Simulation summary

Formula  Space group  Case  Functional  Remark  Result
AlGaBAs₃  #8  (010)-oriented surface, slab thickness = 5.6 Å  HSE06 hybrid DFT  -  calculated VBM–CBM gap 0.75 eV
Nb₃Hf₂C₂N₃  #12  (100)-oriented surface, slab thickness = 4.6 Å  HSE06 hybrid DFT  -  electron work function 4.73 eV
Au₃Ni  #123  neutral Cᵢ, supercell of 32 atoms, under gold-rich conditions  mBEEF  doubtful: it includes the strain energy of another functional's geometry  E_f 1.34 eV
Pt₅Fe  #189  (10-10)-oriented surface, slab thickness = 16.5 Å  r²SCAN+rVV10  -  net magnetization 0.90 μ_B/atom
Sc₄Y₅Mg  #123  -  r2SCAN meta-GGA  doubtful: it includes the strain energy of another functional's geometry  E_form 0.06 eV per atom
HCoO2  R-3m  neutral O vacancy, 64-atom cell  HSE06 hybrid DFT  -  calculated widest gap in the density of states around E_F 2.884 eV; calculated energy gap between occupied and unoccupied states 2.884 eV
LiMgN  F-43m  neutral Li vacancy, 48-atom cell, from the pure elements  DFT-LDA  doubtful: it includes the strain energy of another functional's geometry  E_f 2.23 eV
ZrHf₄C₂N₃  #107  (110)-oriented surface, slab thickness = 9.1 Å  GGA-PBEsol  -  density of states within about 0.2 eV of the Fermi energy 0.217 states/eV per atom